Computed values

| crystal | symmetry | system | functional | remark | result |
|---|---|---|---|---|---|
| C | Fd-3m, No. 227 | interstitial nitrogen (N_i) diffusion, diamond-cubic, net charge 0, unpaired electrons: 1 | DFT-HSE06 | - | migration barrier (in all three dimensions) 1.93 eV |
| In2O3 | - | interstitial silver (Ag_i) diffusion, bixbyite, singly positive | RPA+ on r²SCAN's orbitals | this method missed its lab check | migration barrier (in all three dimensions) 1.25 eV |
| SnO2 | - | interstitial fluorine (F_i) diffusion, rutile, singly negative | DFT-HSE06 | this method missed its lab check | migration barrier (along [0 0 1]) 0.07 eV |
| ZnTe | - | interstitial sodium (Na_i) diffusion, singly positive | RPA+ on r²SCAN's orbitals | this method missed its lab check | migration barrier (in all three dimensions) 0.90 eV |
| LiTaO3 | - | O migration by the vacancy mechanism, rhombohedral, charge +2 | RPA+ on HSE06's orbitals | not checked against measurements | migration barrier (one hop, over the third shortest distance, 2.83 Å) 1.01 eV |
| SiC | F-43m, No. 216 | vacancy-mediated nitrogen diffusion on the carbon sublattice, 3C, doubly positive, unpaired electrons: 1 | DFT-HSE06 | - | migration barrier (in all three dimensions) 4.47 eV; top of the highest hop in which the guest moves 4.33 eV |
| HfO2 | - | Cu migration by the interstitial mechanism, polar orthorhombic, charge +1 | CCSD(T) embedded in RPA+ | this method missed its lab check | migration barrier (along [0 0 1]) 1.15 eV |
| BAs | - | vacancy-mediated sulfur diffusion on the arsenic sublattice, zinc-blende, net charge 0 | RPA+ on HSE06's orbitals | In r2SCAN the search met a form with two or more host atoms on other elements' sites, 4.0 eV under the path's top; The program warned of excitonic_instability at the lowest form or on the highest hop, so an electronic state may not be the lowest; At the highest saddle the closed shell isn't the lowest electronic state; HSE06's own value at that k-point differs by 0.63 eV from that with the cell's usual sampling, so the defect's levels disperse or its state differs; The program warned of gap_may_close; this method missed its lab check | migration barrier (in all three dimensions) 6.08 eV |
| YOF | - | interstitial boron (B_i) diffusion, rhombohedral, triply positive | DFT-r2SCAN | In r2SCAN a form with the displaced host atom further from the guest, or the host further rearranged, lies up to 0.2 eV below the lowest compact form; In r2SCAN the search met a form with two or more host atoms on other elements' sites, 1.2 eV under the path's top; this method missed its lab check | migration barrier (within the (0 0 1) plane) 1.03 eV |
| InP | - | interstitial tungsten (W_i) diffusion, singly positive, unpaired electrons: 1 | DFT-HSE06 | The search reached its limit of time before it had tried every likely hop, so a lower path is likelier than usual; If the spin changes on the way, to 3 unpaired electrons, the barrier in r2SCAN could be as low as 0.95 eV; If the spin changes on the way, to 3 unpaired electrons, the barrier in HSE06 could be as low as 0.78 eV | migration barrier (in all three dimensions) 1.11 eV |
| Ga2O3 | - | interstitial titanium (Ti_i) diffusion, β-phase, net charge +4 | RPA+ on HSE06's orbitals | this method missed its lab check | migration barrier (along [0 0 1]) 0.89 eV |
| Ge | - | Pd migration by the interstitial mechanism, diamond-cubic, charge 0 | RPA+ on HSE06's orbitals | The program warned of gap_may_close | migration barrier (in all three dimensions) 0.06 eV |
| GaN | - | Zn migration by the vacancy mechanism, wurtzite, on Ga's site, paired with a vacancy of Ga, charge -4 | CCSD(T) embedded in RPA+ | The guest and the vacancy have formal charges of one sign, so they may repel, and be kept together only by the definition; this method missed its lab check | migration barrier (within the (0 0 1) plane) 2.29 eV |
| Zn4SeS3 | P-43m | Zn migration by the vacancy mechanism, charge: 2, path: the easiest | r²SCAN on a learned potential's paths | - | migration barrier 1.10 eV |
| Si | - | interstitial vanadium diffusion, net charge 0, unpaired electrons: 1 | RPA+ on r²SCAN's orbitals | If the spin changes on the way, to 5 unpaired electrons, the barrier in r2SCAN could be as low as 1.18 eV; In HSE06 the form with 5 unpaired electrons is 0.09 eV lower, and its own barrier is 1.00 eV; If the spin changes on the way, to 3 unpaired electrons, the barrier in r2SCAN could be as low as 1.38 eV; If the spin changes on the way, to 3 unpaired electrons, the barrier in HSE06 could be as low as 1.12 eV | migration barrier (in all three dimensions) 1.77 eV |
| Rh | Fm-3m | B migration by the interstitial mechanism, fcc | DFT-r2SCAN | - | migration barrier (in all three dimensions) 2.17 eV |